First-principles data

hexagonal SnAl4C4 (space group No. 186); r²SCAN+rVV10; cell volume per atom: 12.4 Å³ per atom
orthorhombic Ru2ThSiC (space group No. 63), NM calculation; r²SCAN; ΔH_f: -0.68 eV atom⁻¹
monoclinic strontium metagermanate (SrGeO3) (space group No. 14); r²SCAN; D_calc: 4.66 g/cm^3; decomposition energy ΔE_d (compound minus competing phases): 22 meV/atom; atomization energy per atom: 5.34 eV atom⁻¹ [measured: SrGeO3 (triclinic, P-1): density = 4.47 g/cm³ (direct density measurement)]
tetragonal ReLa2O5 (space group No. 87); r²SCAN+rVV10; D_calc: 7.56 g/cm^3; decomposition energy ΔE_d (compound minus competing phases): -38 meV/atom; atomization energy per atom: 6.94 eV atom⁻¹
orthorhombic TiGe (space group No. 62); PBEsol; cell volume per atom: 15.6 Å³ per atom
monoclinic SnMg2F6 (space group No. 15); HSE06; ΔH_f: -3.19 eV atom⁻¹
Sr2P2Se6 (space group P21/c); GLLB-SC; electronic band gap (DFT, GLLB-SC): 3.84 eV
Ta5Ge2As (space group I4/mcm); r²SCAN; net spin moment: 0.00 Bohr magnetons per atom
BaLaMgRuO6 (space group R3); r²SCAN; cell volume per atom: 12.7 Å³ per atom
triclinic Sn3Ti16CuO40 (space group No. 1); r²SCAN; modulus of rigidity (G): 103 GPa; E-modulus: 265 GPa
monoclinic V2Ni3Li4Sb3O16 (space group No. 8); r²SCAN+U; D_calc: 5.11 g/cm^3; decomposition energy ΔE_d (compound minus competing phases): 71 meV/atom
CuInTeS (space group I212121); r²SCAN; net spin moment: 0.00 Bohr magnetons per atom
tetragonal AlHg2CuSe4 (space group No. 82), Ag interstitial; the study of a defect (r²SCAN, against HSE06's band edges); defect formation energy (DFE) with E_F at the center of the band gap, under defect-favoring growth conditions: 0.67 eV; ΔE_f of the interstitial (E_F at mid-gap, μ of the pure element): 0.67 eV
orthorhombic Zn2BaO3(110) (space group No. 36), slab: large; the study of adsorption in HSE06+D4 (starting from r²SCAN's structures); OH adsorption energy (HSE06+D4): 1.37 eV
trigonal Pb3MgLi5(0001) (space group No. 156); r²SCAN (remark: on the first side of (0001), N next to Li, H to Li and Pb); dissociative adsorption barrier of gas-phase NH3 (r2SCAN): 0.92 eV; dissociation barrier of adsorbed NH3 (r2SCAN): 1.62 eV; r²SCAN transition state energy for dissociative chemisorption of NH3: 0.924 eV; NH3 dissociated-state energy with the fragments next to each other (r2SCAN meta-GGA): 0.14 eV
orthorhombic RhTm3Ge2 (space group No. 62); r²SCAN; D_calc: 9.56 g/cm^3; decomposition energy ΔE_d (compound minus competing phases): 26 meV/atom; DOS at E_F: 0.37 per eV per atom